Computed values

Within GGA-PBEsol, ZrPbGeSiO8 in I-4 (remark: doubtful) is found to have a hole mass (harmonic mean over directions) of 4.402 m_e.
tetragonal Al4Sb2AsP in P-42m was studied in PBEsol+D3(BJ), where its hole mass (harmonic mean over directions) equals 0.192 m_e.
Within GGA-PBEsol, cubic ZnMgK2F6 in Fm-3m (remark: doubtful) is found to have a hole mass (harmonic mean over directions) of 4.772 m_e.
Within DFT-LDA, orthorhombic Ag2Cs2I3Cl3 in Fmm2 (remark: doubtful: the gap is so narrow that the bands may be inverted) is found to have a hole mass (harmonic mean over directions) of 0.265 m_e.
triclinic HgCd2Zn3S6 in P1 was studied in GGA-PBE, where its hole mass (harmonic mean over directions) equals 0.331 m_e and its energy of mixing from ZnHgS2 and ZnCdS2 in the Cm structure equals 0.568 meV/atom.
Sn2GeSi3N8 in Pm was studied in GGA-PBE (remark: doubtful), where its hole mass (harmonic mean over directions) equals 2.161 m_e.
Within PBE+D3(BJ), ScBi2SbTe6 in Cm (remark: doubtful: differences from other cells or methods may come from unequal k-meshes, smearings or other settings) is found to have a hole mass (harmonic mean over directions) of 0.687 m_e.
tetragonal HfZrPb2O6 in I4/m was studied in mBJ, where its hole mass (harmonic mean over directions) equals 0.819 m_e.
monoclinic Zn5HgTe6 in Cm was studied in GGA-PBEsol, where its hole mass (harmonic mean over directions) equals 0.158 m_e, its shear modulus (Hill average) equals 22.29 GPa, its Young's modulus (Hill average) equals 58.16 GPa, its Poisson's ratio (Hill average) equals 0.305 and its longitudinal speed of sound in a polycrystal equals 3.570 km/s.
La3Y3TaNbO14 in P1 was studied in r²SCAN, where its hole mass (harmonic mean over directions) equals 1.992 m_e and its energy of mixing from La3Y3Ta2O14 and La3Y3Nb2O14 in the Pm structure equals 0.033 meV/atom.
Within GGA-PBE, orthorhombic ordered Sn0.5Si0.5O2 in F222 (remark: doubtful) is found to have a hole mass (harmonic mean over directions) of 2.795 m_e.
Within PBE+D3(BJ), monoclinic Sb8S6Te5Se in Pm is found to have a hole mass (harmonic mean over directions) of 0.287 m_e and an energy of mixing from Sb4S3Se3 and Sb4S3Te3 in the P21/m structure of 4.875 meV/atom.